Computed values

harmonic transition-state theory on r²SCAN+rVV10//rev-vdW-DF2 predicts that the reaction cyclo[C(O)CCHCHCHCH]* + O* → cyclo[C(O)CCCHCHCH]* + OH* on Ir(100) (remark: the same calculation in rev-vdW-DF2 missed its lab check on barriers; the barrier may be too low, as DFT didn't follow the whole path) has a log10 of the forward rate constant in s⁻¹ (200 °C, per site at unit coverages) of 3.0, a log10 of the forward rate constant in s⁻¹ (300 °C, per site at unit coverages) of 4.7, a log10 of the forward rate constant in s⁻¹ (400 °C, per site at unit coverages) of 5.9 and a log10 of the backward rate constant in s⁻¹ (300 °C, per site at unit coverages) of 3.5. harmonic transition-state theory on RPBE//rev-vdW-DF2 predicts that the reaction HfF2* + H* → HfF* + HF* on Si-terminated HfSi(210) (axes b < c < a) has a log10 of the forward rate constant in s⁻¹ (200 °C, per site at unit coverages) of -9.4, a log10 of the forward rate constant in s⁻¹ (300 °C, per site at unit coverages) of -5.2, a log10 of the forward rate constant in s⁻¹ (400 °C, per site at unit coverages) of -2.3 and a log10 of the backward rate constant in s⁻¹ (300 °C, per site at unit coverages) of 10.6. harmonic transition-state theory on RPBE//rev-vdW-DF2 predicts that the reaction cyclo[CCH(O)CH2CH2CCHCHCH]* → CHCHCCH(O)CH2CH2CCH* on Rh(100) has a log10 of the forward rate constant in s⁻¹ (200 °C) of 5.2, a log10 of the forward rate constant in s⁻¹ (300 °C) of 6.6, a log10 of the forward rate constant in s⁻¹ (400 °C) of 7.7 and a log10 of the backward rate constant in s⁻¹ (300 °C) of 2.0. harmonic transition-state theory on RPBE//rev-vdW-DF2 predicts that the reaction Al(N(CH$_{3}$)$_{2}$)(EtCp)* → Al(N(CH$_{3}$)$_{2}$)* + (EtCp)* on Al/Ni-terminated NiAl(110) (remark: no saddle was found on the path) has a log10 of the forward rate constant in s⁻¹ (200 °C) of 4.4, a log10 of the forward rate constant in s⁻¹ (300 °C) of 6.2, a log10 of the forward rate constant in s⁻¹ (400 °C) of 7.5 and a log10 of the backward rate constant in s⁻¹ (300 °C, per site at unit coverages) of 10.5. harmonic transition-state theory on r²SCAN+rVV10//rev-vdW-DF2 predicts that the reaction MoO$_{2}$Br$_{2}$* + SiH$_{3}$* → MoO$_{2}$Br* + SiH$_{3}$Br* on the Si-terminated Mo$_{5}$Si$_{3}$(110) surface (remark: the same calculation in rev-vdW-DF2 missed its lab check on barriers; a much lower path may exist; further bonds break past the saddle) has a log10 of the forward rate constant in s⁻¹ (200 °C, per site at unit coverages) of -11.0, a log10 of the forward rate constant in s⁻¹ (300 °C, per site at unit coverages) of -6.7, a log10 of the forward rate constant in s⁻¹ (400 °C, per site at unit coverages) of -3.6 and a log10 of the backward rate constant in s⁻¹ (300 °C, per site at unit coverages) of -5.1. harmonic transition-state theory on rev-vdW-DF2 predicts that the reaction SiCl$_{4}$* → SiCl$_{3}$* + Cl* on Si-terminated tetragonal WSi$_{2}$(112) precovered with 9.6 CO per nm² (supercell area of 1.24 nm²) (remark: this method missed its lab check on clean surfaces' barriers; the surface itself rearranges; the layer rearranges into a lower form than its reference; the layer has a lower arrangement that the search missed; the barrier may be too high, as the path starts above the reactants' lowest state; counts from the reactant's rearranged layer; the top may be too high, as its layer is in a higher form than the reactant's; the search may have missed a lower arrangement of the layer; may include a further rebuilding of the surface; the layer is metastable; the barrier may be too low, as DFT didn't follow the whole path; may be too fast, as any rise to the separated fragments isn't counted) has a log10 of the forward rate constant in s⁻¹ (200 °C) of -5.0, a log10 of the forward rate constant in s⁻¹ (300 °C) of -1.9 and a log10 of the forward rate constant in s⁻¹ (400 °C) of 0.4. harmonic transition-state theory on r²SCAN+rVV10//rev-vdW-DF2 gives the reaction TaH3(NH3)Cp2* → TaH2(NH3)Cp2* + H* on N-terminated ε-TaN(10-11) (remark: the same calculation in rev-vdW-DF2 missed its lab check on barriers; an adsorbate's ring lies on the surface, and has nearly left its metal; a lower path, on which other bonds change too, may exist) a log10 of the forward rate constant in s⁻¹ (200 °C) of 8.5, a log10 of the forward rate constant in s⁻¹ (300 °C) of 9.3, a log10 of the forward rate constant in s⁻¹ (400 °C) of 9.9 and a log10 of the backward rate constant in s⁻¹ (300 °C, per site at unit coverages) of -4.2. harmonic transition-state theory on rev-vdW-DF2 gives the reaction MoCp(CO)2(NO)* → MoCp(CO)2* + NO* on Mo(110) precovered with 4.6 NH per nm² (1.75 nm² cell) (remark: this method missed its lab check on clean surfaces' barriers; an adsorbed state may be short-lived; the saddle has no imaginary mode on a rigid slab; a lower path, on which other bonds change too, may exist; may be too fast, as any rise to the separated fragments isn't counted) a log10 of the forward rate constant in s⁻¹ (200 °C) of 4.4, a log10 of the forward rate constant in s⁻¹ (300 °C) of 5.8 and a log10 of the forward rate constant in s⁻¹ (400 °C) of 6.8. harmonic transition-state theory on r²SCAN+rVV10//rev-vdW-DF2 gives the reaction AlH(CH3)2* + Ti(CH3)Cl3* → AlH(CH3)2Cl* + Ti(CH3)Cl2* on Al-terminated Al3Ti(110) (remark: the same calculation in rev-vdW-DF2 missed its lab check on barriers; may include the slab's own magnetism) a log10 of the forward rate constant in s⁻¹ (200 °C, per site at unit coverages) of 8.0, a log10 of the forward rate constant in s⁻¹ (300 °C, per site at unit coverages) of 8.9, a log10 of the forward rate constant in s⁻¹ (400 °C, per site at unit coverages) of 9.6 and a log10 of the backward rate constant in s⁻¹ (300 °C, per site at unit coverages) of 10.0. harmonic transition-state theory on optB88-vdW//rev-vdW-DF2 predicts that the surface reaction Ru(CH$_{2}$CHCHCH$_{2}$)(CO)$_{3}$_ads → Ru(CO)$_{3}$_ads + CH$_{2}$CHCHCH$_{2}$_ads over Ru(0001) (remark: the same calculation in rev-vdW-DF2 missed its lab check on barriers; a ligand is bound by another atom than usual) has a log10 of the forward rate constant in s⁻¹ (200 °C) of 10.3, a log10 of the forward rate constant in s⁻¹ (300 °C) of 10.8, a log10 of the forward rate constant in s⁻¹ (400 °C) of 11.2 and a log10 of the backward rate constant in s⁻¹ (300 °C, per site at unit coverages) of 9.8. harmonic transition-state theory on RPBE//rev-vdW-DF2 predicts that the reaction Hf(NH3)Cp2Cl2* → Hf(HCl)(NH2)Cp2Cl* on Hf/N-terminated HfN(100) (remark: the barrier may be far too high, as the path may not begin at the reactant's lowest pose; only an estimate, as no saddle converged) has a log10 of the forward rate constant in s⁻¹ (200 °C) of -11.9, a log10 of the forward rate constant in s⁻¹ (300 °C) of -7.5 and a log10 of the forward rate constant in s⁻¹ (400 °C) of -4.4. harmonic transition-state theory on rev-vdW-DF2 predicts that the CH$_{2}$CCHC(CH$_{2}$)O* → CH$_{2}$CCHCCH$_{2}$* + O* step on the (001) face of Al/Cu-terminated η2-CuAl, indexed with b < c < a (remark: this method missed its lab check on barriers; a much lower path may exist) has a log10 of the forward rate constant in s⁻¹ (200 °C) of -2.6, a log10 of the forward rate constant in s⁻¹ (300 °C) of 0.2, a log10 of the forward rate constant in s⁻¹ (400 °C) of 2.1 and a log10 of the backward rate constant in s⁻¹ (300 °C, per site at unit coverages) of -2.5. harmonic transition-state theory on optB88-vdW//rev-vdW-DF2 predicts that *SiH$_{2}$N(CH$_{3}$)$_{2}$ → *SiHN(CH$_{3}$)$_{2}$ + *H on the Si/Ti-terminated Ti$_{5}$Si$_{3}$(0001) facet (remark: the same calculation in rev-vdW-DF2 missed its lab check on barriers; the program warned about an electronic state) has a log10 of the forward rate constant in s⁻¹ (200 °C) of 8.7, a log10 of the forward rate constant in s⁻¹ (300 °C) of 9.4, a log10 of the forward rate constant in s⁻¹ (400 °C) of 9.9 and a log10 of the backward rate constant in s⁻¹ (300 °C, per site at unit coverages) of 3.1. harmonic transition-state theory on RPBE//rev-vdW-DF2 gives MoF$_{5}$* → MoF$_{4}$* + F* on Cl-precovered, Si-terminated Mo$_{3}$Si(110) (7.4 Cl/nm²) (supercell area of 1.35 nm²) (remark: the layer rearranges into a higher form than its reference, and a lower one may exist; it may split as it lands; the saddle has no imaginary mode on a rigid slab; may be too fast, as any rise to the separated fragments isn't counted; the reactant is unbound in this method, so this means little) a log10 of the forward rate constant in s⁻¹ (200 °C) of 8.1, a log10 of the forward rate constant in s⁻¹ (300 °C) of 9.1 and a log10 of the forward rate constant in s⁻¹ (400 °C) of 9.7. harmonic transition-state theory on rev-vdW-DF2 predicts that the elementary step SiH* → H* + Si* on the (110) surface of CoSi$_{2}$ terminated by both Co and Si (remark: this method missed its lab check on barriers) has a log10 of the forward rate constant in s⁻¹ (200 °C) of 7.0, a log10 of the forward rate constant in s⁻¹ (300 °C) of 8.1, a log10 of the forward rate constant in s⁻¹ (400 °C) of 8.9 and a log10 of the backward rate constant in s⁻¹ (300 °C, per site at unit coverages) of 11.2. harmonic transition-state theory on RPBE//rev-vdW-DF2 predicts that the reaction SiH3N(CH3)2* → N(CH3)2* + SiH3* on Ni/Si-terminated NiSi(111) precovered with 1.9 dmap per nm² (1.54 nm² cell, dmap: 1-dimethylamino-2-propoxide) (remark: an adsorbed state may be short-lived; the layer has a lower arrangement that the search missed; may be too fast, as any rise to the separated fragments isn't counted) has a log10 of the forward rate constant in s⁻¹ (200 °C) of 7.0, a log10 of the forward rate constant in s⁻¹ (300 °C) of 8.0 and a log10 of the forward rate constant in s⁻¹ (400 °C) of 8.8. harmonic transition-state theory on r²SCAN+rVV10//rev-vdW-DF2 predicts that the reaction AlH(N(CH3)3)* → Al(N(CH3)3)* + H* on Al-terminated Ni2Al3(10-11) (remark: the same calculation in rev-vdW-DF2 missed its lab check on barriers) has a log10 of the forward rate constant in s⁻¹ (200 °C) of 9.6, a log10 of the forward rate constant in s⁻¹ (300 °C) of 10.2, a log10 of the forward rate constant in s⁻¹ (400 °C) of 10.6 and a log10 of the backward rate constant in s⁻¹ (300 °C, per site at unit coverages) of 7.4. harmonic transition-state theory on r²SCAN+rVV10//rev-vdW-DF2 gives H loss from adsorbed AlH(CH$_{3}$)$_{2}$ to give Al(CH$_{3}$)$_{2}$* and H* on the Al/Sc termination of Al$_{3}$Sc(111) after preadsorption of 8.6 Cl atoms nm⁻² (supercell area of 1.16 nm²) (remark: the same calculation in rev-vdW-DF2 missed its lab check on clean surfaces' barriers; the saddle has no imaginary mode on a rigid slab; the layer rearranges into a higher form than its reference, and a lower one may exist) a log10 of the forward rate constant in s⁻¹ (200 °C) of 12.2, a log10 of the forward rate constant in s⁻¹ (300 °C) of 12.2 and a log10 of the forward rate constant in s⁻¹ (400 °C) of 12.3. harmonic transition-state theory on rev-vdW-DF2 gives the reaction C2H2* → 2 CH* on Al/Cu-terminated θ-CuAl2(101) (remark: this method missed its lab check on barriers; the saddle has no imaginary mode on a rigid slab) a log10 of the forward rate constant in s⁻¹ (200 °C) of -3.7, a log10 of the forward rate constant in s⁻¹ (300 °C) of -0.7, a log10 of the forward rate constant in s⁻¹ (400 °C) of 1.3, a log10 of the backward rate constant in s⁻¹ (300 °C, per site at unit coverages) of 5.6 and a log10 of the reaction probability per collision from the gas (300 °C) of -0.7. harmonic transition-state theory on r²SCAN+rVV10//rev-vdW-DF2 gives the reaction Mo(CO)₆* → Mo(CO)₅* + CO* on Si-terminated tetragonal MoSi₂(112) precovered with 6.1 Cl per nm² (1.65 nm² cell) (remark: the same calculation in rev-vdW-DF2 missed its lab check on clean surfaces' barriers; the surface itself rearranges; the search may have missed a lower arrangement of the layer; may include a further rebuilding of the surface; may be too fast, as any rise to the separated fragments isn't counted) a log10 of the forward rate constant in s⁻¹ (200 °C) of -3.3, a log10 of the forward rate constant in s⁻¹ (300 °C) of -0.4, a log10 of the forward rate constant in s⁻¹ (400 °C) of 1.7 and a log10 of the reaction probability per collision from the gas (300 °C, if the layer doesn't block it) of -12.3. harmonic transition-state theory on r²SCAN+rVV10//rev-vdW-DF2 predicts that Al(Me-amd)(CH$_{3}$)$_{2}$* dissociation into Al(Me-amd)(CH$_{3}$)* and CH$_{3}$* on Al/Ru-terminated RuAl(110) (Me-amd: N,N'-dimethylacetamidinate) (remark: the same calculation in rev-vdW-DF2 missed its lab check on barriers; the slab's lower magnetic state isn't used) has a log10 of the forward rate constant in s⁻¹ (200 °C) of 10.1, a log10 of the forward rate constant in s⁻¹ (300 °C) of 10.6, a log10 of the forward rate constant in s⁻¹ (400 °C) of 10.9, a log10 of the backward rate constant in s⁻¹ (300 °C, per site at unit coverages) of 6.2 and a log10 of the reaction probability per collision from the gas (300 °C) of 0.0. harmonic transition-state theory on optB88-vdW//rev-vdW-DF2 gives the reaction CHCHC* → CHC* + CH* on Ni-terminated δ-Ni2Si(100) (axes b < a < c) precovered with 15.3 Si per nm² (supercell area of 1.05 nm²) (remark: the same calculation in rev-vdW-DF2 missed its lab check on clean surfaces' barriers; the surface itself rearranges) a log10 of the forward rate constant in s⁻¹ (200 °C) of -5.9, a log10 of the forward rate constant in s⁻¹ (300 °C) of -2.5, a log10 of the forward rate constant in s⁻¹ (400 °C) of -0.1 and a log10 of the backward rate constant in s⁻¹ (300 °C, per site at unit coverages) of -5.2. harmonic transition-state theory on r²SCAN+rVV10//rev-vdW-DF2 gives the reaction C2H6* → 2 CH3* on Al-terminated D023-ZrAl3(110) (remark: the same calculation in rev-vdW-DF2 missed its lab check on barriers) a log10 of the forward rate constant in s⁻¹ (200 °C) of -16.2, a log10 of the forward rate constant in s⁻¹ (300 °C) of -11.3, a log10 of the forward rate constant in s⁻¹ (400 °C) of -7.9, a log10 of the backward rate constant in s⁻¹ (300 °C, per site at unit coverages) of -11.8 and a log10 of the reaction probability per collision from the gas (300 °C) of -23.3. harmonic transition-state theory on RPBE//rev-vdW-DF2 gives dissociation of adsorbed SiH$_{3}$Cl into adsorbed SiH$_{2}$Cl and adsorbed H on Si-terminated MnP-type RhSi(011) (axes b < a < c) precovered with 12.6 Si atoms/nm² (supercell area of 1.58 nm²) (remark: the search may have missed a lower arrangement of the layer; the reactant is unbound in this method, so this means little) a log10 of the forward rate constant in s⁻¹ (200 °C) of 7.7, a log10 of the forward rate constant in s⁻¹ (300 °C) of 8.4 and a log10 of the forward rate constant in s⁻¹ (400 °C) of 8.8.